Computed values

formula, symmetry, theory, density of electronic states g(E) within roughly 0.2 eV on either side of the Fermi level [states/eV per atom], near-EF spin polarization [%], highest spin moment of any atom [μ_B]
TiMoCo4, F-43m, PBE, 1.776, -5.56, 0.270